DFT results

AlAs (space group Pa-3), (001) surface, 10.4 Å film by LDA -> VBM depth below vacuum 5.61 eV [lab value: AlAs (F-43m): ionisation energy 6 eV]
AlGaO₃ (space group R3̄, rhombohedral), (0001) surface plane, 17.9-Å-thick slab by HSE06@PBE -> VBM depth below vacuum 7.90 eV
GeAsSe (space group Pnna, orthorhombic), two-dimensional structure, 1-layer slab by r2SCAN+rVV10 -> VBM depth below vacuum 5.94 eV
ZrSiN2F2, (010) film, about 7 Å thick (on the ordered crystal's own axes), with H for the outermost F by PW91 -> VBM depth below vacuum 5.61 eV
SnSiO₄ (space group P4̄2₁m, tetragonal), (100) surface plane, 4.5-Å-thick slab by PBE -> VBM depth below vacuum 7.77 eV
GaSrSiH (space group P3m1, trigonal), (112̄0) surface plane, 6.3-Å-thick slab by PBE -> VBM depth below vacuum 3.99 eV
ZnSiP2 (space group R3m), (11-20) surface, 7.6 Å film by PBE -> VBM depth below vacuum 5.31 eV
rock-salt PbTe (space group Fm-3m), (001) surface, 12.9 Å film by r2SCAN -> VBM depth below vacuum 4.67 eV [lab value: PbTe (Fm-3m): ionisation energy 5 eV (photoemission threshold)]